{"formula": "monoclinic Te2PtS6", "sg": "C2/m", "case": "uniaxially strained by -0.75% along [010]", "xc": "optPBE-vdW", "energy relative to the unstrained cell [meV/atom]": 0.429, "uniaxial stress, positive in tension [GPa]": -0.710}
{"formula": "BaMgAg2V2O8", "sg": "P-3", "case": "+1.6% uniaxial strain along [0001], other dimensions held", "xc": "r2SCAN", "energy relative to the unstrained cell [meV/atom]": 1.018, "uniaxial stress, positive in tension [GPa]": 1.881}
{"formula": "orthorhombic ordered SnSe0.75Te0.25", "sg": "Cmmm", "case": "ε_biax = -1.2% in the (010) plane", "xc": "PET-OMat-S (machine-learned potential)", "energy relative to the unstrained cell [meV/atom]": 3.162, "mean in-plane stress, positive in tension [GPa]": -1.508}
{"formula": "BaCaAg2As2", "sg": "P-3m1", "case": "+1.5% uniaxial strain along [11-20]", "xc": "PET-OMat-S (machine-learned potential)", "energy relative to the unstrained cell [meV/atom]": 1.493, "uniaxial stress, positive in tension [GPa]": 1.255}
{"formula": "PbGeTe6", "sg": "P4/mmm", "case": "+2.4% biaxial strain in the (110) plane", "xc": "PBEsol", "remark": "doubtful", "energy relative to the unstrained cell [meV/atom]": 6.101}
{"formula": "C4H5NO4S", "sg": "P-1", "case": "+4.5% biaxial strain in the (001) plane", "xc": "r2SCAN+rVV10", "energy relative to the unstrained cell [meV/atom]": 2.423, "mean in-plane stress, positive in tension [GPa]": 0.774}
{"formula": "trigonal In2AlP2As", "sg": "P3m1", "case": "under biaxial strain of +1.6% in the (0001) plane, other dimensions fixed", "xc": "GFN1-xTB (tight binding)", "energy relative to the unstrained cell [meV/atom]": 5.483, "mean in-plane stress, positive in tension [GPa]": 2.137}
{"formula": "In3GaAl3P7", "sg": "R3m", "case": "-1% biaxial strain in the (0001) plane", "xc": "MACE-MPA-0 (machine-learned potential)", "energy relative to the unstrained cell [meV/atom]": 2.441, "mean in-plane stress, positive in tension [GPa]": -1.706}
{"formula": "tetragonal HfSi5N8", "sg": "I-4", "case": "ε_biax = +1% in the (001) plane", "xc": "PBEsol", "energy relative to the unstrained cell [meV/atom]": 1.620, "mean in-plane stress, positive in tension [GPa]": 2.694}
{"formula": "cubic Cr3Ir", "sg": "Pm-3n", "case": "under biaxial strain of +3% in the (001) plane, other dimensions fixed", "xc": "PET-OMat-S (machine-learned potential)", "energy relative to the unstrained cell [meV/atom]": 33.59, "mean in-plane stress, positive in tension [GPa]": 12.19}
{"formula": "monoclinic Ni2AgS4", "sg": "P2/m", "case": "ε_biax = -1.6% in the (001) plane", "xc": "PET-OMat-S (machine-learned potential)", "energy relative to the unstrained cell [meV/atom]": 3.568, "mean in-plane stress, positive in tension [GPa]": -2.006}
{"formula": "rhombohedral Co2FeNiS6", "sg": "R3", "case": "uniaxially strained by +1.5% along [0001]", "xc": "SevenNet-l3i5 (machine-learned potential)", "energy relative to the unstrained cell [meV/atom]": 0.365, "uniaxial stress, positive in tension [GPa]": 0.583}
{"formula": "rhombohedral CuInSn2O6", "sg": "R3", "case": "uniaxially strained by -2% along [11-20]", "xc": "PBEsol", "energy relative to the unstrained cell [meV/atom]": 2.921, "uniaxial stress, positive in tension [GPa]": -3.523}
{"formula": "triclinic ordered Al0.5Ga0.5PTe2Se2", "sg": "P1", "case": "uniaxially strained by +1% along [100]", "xc": "r2SCAN", "energy relative to the unstrained cell [meV/atom]": 0.422, "uniaxial stress, positive in tension [GPa]": 0.444}
{"formula": "PtNi6Au", "sg": "P4/mmm", "case": "-0.75% biaxial strain in the (001) plane", "xc": "SevenNet-0 (machine-learned potential)", "energy relative to the unstrained cell [meV/atom]": 0.609, "mean in-plane stress, positive in tension [GPa]": -1.050}
{"formula": "orthorhombic Pb2CdSnTe4", "sg": "Cccm", "case": "uniaxially strained by +1.6% along [100]", "xc": "PET-OMat-S (machine-learned potential)", "energy relative to the unstrained cell [meV/atom]": 1.034, "uniaxial stress, positive in tension [GPa]": 0.624}